La3 Ru1 Sn1, (010) film, thickness t ≈ 7 Å (ordered-cell indices) | HSE06 | work function: 2.16 eV
Se4 Ti5 in I4/m, (1 1 0) face, 6.8-Å-thick slab | r2SCAN+SOC | work function: 3.61 eV
Sc5Al3 in I4/mmm, (100) surface, 10.9 Å film | HSE06 | work function: 3.53 eV
Zr4GeC2As, (11-20) film, about 8 Å thick, with Sc for the outermost Zr | PBEsol | work function: 3.21 eV
Ba1 Ca4 Sr2 in P3m1, (112̄0) face, 4.0-Å-thick slab | r²SCAN | work function: 2.61 eV
Hf3 In1 Zn2, (101) film, approximately 12 Å in thickness, {301}-oriented with respect to the parent tetragonal axes | PBEsol | work function: 4.07 eV
Au1 Pt1 in P4/nmm, (1 0 0) face, 11.2-Å-thick slab | WC | work function: 5.01 eV
Pd3 Ta1 in P6₃/mmc, (101̄0) face, 14.2-Å-thick slab | GAM | work function: 4.60 eV
Sc5SiSe4, (100) film, about 9 Å thick ({310} on the underlying cubic axes), with Te for the outermost Se | HSE12s | work function: 3.28 eV
K2NiF4-type K₂CoF₄, (0 0 1) face, 19.6-Å-thick slab | r²SCAN | work function: 2.63 eV
Ge2 Ni2 Ti1 Zr1 in R3m, (112̄0) face, 6.0-Å-thick slab | r2SCAN+rVV10 | work function: 4.17 eV
Fe2Ir in Cmcm, (001) surface, 8.0 Å film | r²SCAN (remark: not the ground state; doubtful) | work function: 4.96 eV
oP10-CrB₄, (0 0 1) face, 8.5-Å-thick slab | LDA | work function: 4.90 eV
Ni1 Rh3 in Pm3̄m, (1 1 1) face, 10.7-Å-thick slab | HSE06 (remark: doubtful) | work function: 4.74 eV
ScHf2N3 in P-3m1, (10-10) surface, 8.2 Å film | PBEsol | work function: 4.20 eV
NaMoF6 in Fm-3m, (001) surface, 12.6 Å film | r²SCAN | work function: 5.90 eV
As2 Ca1 Rh1 Ru1 in I4̄m2, (1 0 0) face, 6.1-Å-thick slab | r²SCAN | work function: 4.07 eV
Sc1 Se1 Zr1, (101) film, film thickness ~10 Å, plane indexed on the ordered lattice, Y replacing the outermost Sc atoms | vdW-DF2 | work function: 2.77 eV
ScRuNiSi2 in I-4m2, (100) surface, 7.7 Å film | optPBE-vdW | work function: 4.62 eV
Sn2 V1, (0001) film, thickness t ≈ 7 Å | HSE06 (remark: doubtful) | work function: 4.21 eV
SrRu2SiP in I4mm, (100) surface, 4.1 Å film | PBEsol | work function: 3.83 eV
Fe1 Ni2 in I4/mmm, (1 1 0) face, 3.5-Å-thick slab | WC | work function: 4.57 eV
Cr1 N1 Nb1 in P4/nmm, (1 0 1) face, 5.5-Å-thick slab | r2SCAN+rVV10 | work function: 4.30 eV
Co1 Ni2 Pd1 in I4̄m2, (1 0 0) face, 7.1-Å-thick slab | r²SCAN | work function: 4.73 eV
Al1 Rh4 in I4/m, (1 1 0) face, 12.6-Å-thick slab | HISS | work function: 4.62 eV
Ir1 Nb2 Pd1 Si2 in Pmc2₁, (0 1 0) face, 7.3-Å-thick slab | PBEsol | work function: 4.57 eV
Mg3La4Ge in P4/mmm, (110) surface, 5.6 Å film | HSE06 | work function: 3.32 eV
Mo9 W2 in C2/m, (1 0 0) face, 9.6-Å-thick slab | PBEsol | work function: 4.45 eV
In2TeMoO8 in Cmmm, (010) surface, 3.5 Å film | r2SCAN+D3(BJ)-ATM (remark: doubtful) | work function: 4.70 eV
Hf1 Se8 Ta2 Zr1 in C2/m, sheet, 2L | rVV10 | work function: 5.06 eV
Mo1 Nb7 in I4/mmm, (1 0 0) face, 4.6-Å-thick slab | r²SCAN | work function: 4.44 eV
Au1 Mg4 Zn3 in R3̄m, (101̄0) face, 6.6-Å-thick slab | PBEsol | work function: 3.94 eV